Simulation summary

InAl3BAs5 (R3m), (11-20) surface, 7.9 Å film by TASK -> ionization potential 5.27 eV
(010) monoclinic PbSnS2 surface (C2/m), 8.2 Å slab by DFT-HSE06 (remark: doubtful: the cells may differ in a second way, such as a distortion that only some of them made, so their differences needn't come from the stated change) -> ionization potential 4.83 eV
(100) high-temperature BaGeO3 surface, 4.6 Å slab by DFT-HSE06 -> ionization potential 6.81 eV
monoclinic HfPtSe3Te (Cm), isolated sheet, 2-layer stack by r²SCAN+D3(BJ) (remark: doubtful) -> ionization potential 4.74 eV
(100) monoclinic SnGe3 surface (P2/m), H-capped slab of thickness 13.6 Å by DFT-HSE06 (remark: doubtful: this k-mesh is coarse for a metal) -> ionization potential 4.57 eV
BaSrSi (Pnma), (100) surface, 16.8 Å film by HISS+SOC -> ionization potential 1.97 eV
triclinic Bi3Sb3S2Te7 (P1), isolated sheet, 2-layer stack by rVV10 (remark: doubtful) -> ionization potential 4.96 eV
(110) cubic LaNiBi surface (F-43m), 9.4 Å slab by DFT-r2SCAN -> ionization potential 3.35 eV
HfPt2S6 (R-3), sheet, 3 layers by rVV10 -> ionization potential 6.18 eV
(100) orthorhombic CaAg2GeS4 surface (I222), 6.8 Å slab by BEEF-vdW -> ionization potential 6.05 eV
(11-20) rhombohedral BaSrNCl surface (R3m), 7.9 Å slab by optB88-vdW -> ionization potential 2.67 eV
(010) monoclinic Ga4Se3Te3 surface (Cm), 8.1 Å slab by WC -> ionization potential 5.24 eV